First-principles data

compound & space group & system & theory & avg. screening shift (O 1s) [eV] \\
\hline
scheelite-type HfSiO4 & I41/a & element: O & r2SCAN & 2.23 \\